First-principles data

NdGdCu2O2S2 in P4mm; r²SCAN; net moment μ_net not counting the neodymium 4f electrons 0.00 μB per formula unit
CeNdN2 in R-3m; r²SCAN; net moment μ_net not counting the neodymium 4f electrons 0.00 μB per formula unit